DFT results

* NaAcPb₂S₄ (sodium actinium lead sulfide) (I4/mmm, No. 139), point defect Hg_Na, 1 out of 4: DFT-HSE06 theoretical widest gap in the density of states around EF 0.566 eV, theoretical E_LUMO − E_HOMO 0.000 eV
* FrZnAs (francium zinc arsenide) (P6̄m2, No. 187): DFT-HSE06 theoretical widest gap in the density of states around EF 0.639 eV, theoretical E_LUMO − E_HOMO 0.639 eV
* Sc₃In₃Al₂N₈ (scandium indium aluminum nitride) (P3m1, No. 156), point defect Zn_Al (site 2 of 2), 1 out of 4: DD-r2SCANH theoretical widest gap in the density of states around EF 2.279 eV, theoretical E_LUMO − E_HOMO 0.000 eV, total spin magnetic moment of the cell 1 Bohr magnetons, maximum site-projected spin moment 0.174 Bohr magnetons
* SnGe₂Si₃N₈ (R3̄m, No. 166), neutral point defect Vac_N (next to 1 Ge and 3 Si), 28-atom host supercell: MS1 theoretical widest gap in the density of states around EF 0.602 eV, theoretical E_LUMO − E_HOMO 0.000 eV
* Tl₂Cu₂ZrS₄ (thallium copper zirconium sulfide) (P1̄, No. 2), point defect Se_S (3-fold site), 1 out of 12: DD-r2SCANH theoretical widest gap in the density of states around EF 0.967 eV, theoretical E_LUMO − E_HOMO 0.967 eV
* K₂Li₃Br₅ (potassium lithium bromide) (C2/m, No. 12), neutral point defect Vac_Br (site 3 of 3), 30-atom host supercell: DD-RSH-CAM (remark: doubtful: the cell's symmetry or starting geometry may have kept it from a lower structure) theoretical widest gap in the density of states around EF 5.103 eV, theoretical E_LUMO − E_HOMO 1.514 eV, total spin magnetic moment of the cell 1 Bohr magnetons, maximum site-projected spin moment 0.009 Bohr magnetons
* In₂Ga₂Se₃Te (Cm, No. 8), neutral point defect Vac_Te, 48-atom host supercell: optPBE-vdW theoretical widest gap in the density of states around EF 0.396 eV, theoretical E_LUMO − E_HOMO 0.396 eV
* Ga₂Al₃P₄As (Imm2, No. 44), neutral point defect As_Al (site 2 of 3), 30-atom host supercell: SCAN theoretical widest gap in the density of states around EF 0.645 eV
* K₂Sn₂S₅ (potassium tin sulfide) (C2/c, No. 15), neutral point defect Vac_S (site 3 of 3), 36-atom host supercell: TASK theoretical widest gap in the density of states around EF 2.113 eV, theoretical E_LUMO − E_HOMO 2.113 eV; vs experimental value: undoped K2Sn2S5 (monoclinic, C2/c): band gap 2.36 eV
* AgBiSnS₄ (silver bismuth tin sulfide) (Imma, No. 74), point defect Al_Sn, 1 out of 4: DFT-HSE06 (remark: doubtful: the k-mesh, or the interpolation on it, may be too coarse) theoretical widest gap in the density of states around EF 0.805 eV
* ScIn₃Al₄N₈ (scandium indium aluminum nitride) (P3m1, No. 156): DD-r2SCANH theoretical widest gap in the density of states around EF 2.221 eV, theoretical E_LUMO − E_HOMO 2.221 eV
* Ba₂ZnSi₂O₇ (C2/c, No. 15), point defect Rb_Ba, dopant: Rb, 12.5%: DFT-HSE06 theoretical widest gap in the density of states around EF 4.659 eV, theoretical E_LUMO − E_HOMO 1.120 eV, total spin magnetic moment of the cell 1 Bohr magnetons, maximum site-projected spin moment 0.483 Bohr magnetons
* Ta₂W₂MoS₁₀ (tantalum tungsten molybdenum sulfide), neutral point defect Ta_W (site 1 of 2) in a sheet, 30-atom host supercell: DFT-HSE06 theoretical widest gap in the density of states around EF 1.353 eV, theoretical E_LUMO − E_HOMO 0.000 eV
* rhombohedral germanium(II) telluride, point defect Sn_Ge, 1 out of 27: DFT-HSE06 theoretical widest gap in the density of states around EF 0.830 eV, theoretical E_LUMO − E_HOMO 0.830 eV; vs experimental value: undoped GeTe (R3m): optical gap 0.8 eV (crystalline, approximate absorption edge, probably Burstein-shifted above the true gap)
* K₂NaTlI₄ (potassium sodium thallium iodide) (P2/m, No. 10), point defect S_I (next to 3 K, 2 Na and 1 Tl), 1 out of 16: DFT-HSE06 theoretical widest gap in the density of states around EF 2.692 eV, theoretical E_LUMO − E_HOMO 1.121 eV, total spin magnetic moment of the cell 1 Bohr magnetons, maximum site-projected spin moment 0.369 Bohr magnetons
* CsSnF3 (Pnma), neutral F vacancy (site 2 of 3), 40-atom cell: DFT-HSE06 theoretical widest gap in the density of states around EF 2.176 eV, theoretical E_LUMO − E_HOMO 1.659 eV, total spin magnetic moment of the cell 1 Bohr magnetons, maximum site-projected spin moment 0.104 Bohr magnetons